Calculated properties

Experimentally, SiO2 (amorphous) has a mean surface energy of 0.26 J/m² (296 K, total surface energy, anhydrous, heat of solution). Calculations on the (110) surface of orthorhombic tridymite (SiO$_2$) (space group C222$_1$, #20) (13.2 Å thick film) with MACE-MPA-0 (machine-learned potential) yield a surface energy of 1.69 J/m².
Calculations on the (10$\bar{1}$0) surface of anti-CdI2-type Ti$_2$O (space group P$\bar{3}$m1, #164) (12.9 Å thick film) with DFT-r2SCAN yield a surface energy of 2.95 J/m².
Calculations on the (11-20) surface of Cd2Hg2SeTe3 (space group R3m) (9.3 Å film) with DFT-r2SCAN yield a surface energy of 0.19 J/m².
Calculations on the (11$\bar{2}$0) surface of InAlN$_2$ (space group P3m1, #156) (9.9 Å thick film) with PET-MAD-S 1.6 (machine-learned potential) yield a surface energy of 1.52 J/m².
With SevenNet-l3i5 (machine-learned potential), we obtain for the (100) surface of CdZn4Se5 (space group I-4m2) (4.1 Å film) a surface energy of 0.26 J/m².
Calculations on the (110) surface of YCu (space group Pm$\bar{3}$m, #221) (12.1 Å thick film) with PW91 (remark: doubtful: it includes the strain energy of another functional's geometry) yield a surface energy of 1.28 J/m².
With PET-MAD-S 1.6 (machine-learned potential), we obtain for the (110) surface of B2 YRh (space group Pm$\bar{3}$m, #221) (9.6 Å thick film) a surface energy of 1.39 J/m².
Calculations on the (110) surface of VNiSi (space group F$\bar{4}$3m, #216) (7.8 Å thick film) with PET-OMat-S (machine-learned potential) yield a surface energy of 2.03 J/m².